Simulation summary

Within r2SCAN, an O atom (bonded to 3 In and 1 Zn; 2.72 Å from the defect) at an O vacancy holding two H (charge +2; as one H on metal and a hydroxyl; the missing O was bonded to 3 In and 1 Ga; nearest metals In at 2.1 Å, In at 2.2 Å, Ga at 2.3 Å, In at 2.4 Å and Ga at 3.4 Å) in amorphous InGaZnO4 (remark: such values missed their lab check; a learned potential made the glass) is found to have a quadrupole coupling C_Q of ¹⁷O of 4.54 MHz and a field-gradient asymmetry η of 0.47. Within HSE06 on r²SCAN geometries, an O atom (bonded to 2 In, 1 Ga and 1 Zn; 2.78 Å from the defect) at an O vacancy holding one H (charge +1; as H on metal; the missing O was bonded to 1 In, 1 Ga and 1 Zn; nearest metals Ga at 1.8 Å, In at 2.3 Å, Zn at 2.6 Å, Ga at 3.3 Å and Zn at 3.5 Å) in a-In–Ga–Zn–O with cation ratio In:Ga:Zn = 2:1:1 (remark: such values missed their lab check; a learned potential made the glass; the sign means little, as η is near 1) is found to have a quadrupole coupling C_Q of ¹⁷O of -2.31 MHz. Within LAK on r²SCAN geometries, an O atom (bonded to 1 In, 1 Ga and 2 Zn; 3.82 Å from the defect) at an O vacancy (charge 0; the missing O was bonded to 1 In and 3 Zn; nearest metals In at 1.6 Å, Zn at 1.8 Å, Zn at 2.3 Å, Zn at 2.4 Å and Ga at 3.6 Å) in amorphous In-Ga-Zn oxide (In:Ga:Zn = 1:1:2) (remark: such values missed their lab check; a learned potential made the glass) is found to have a quadrupole coupling C_Q of ¹⁷O of 1.91 MHz.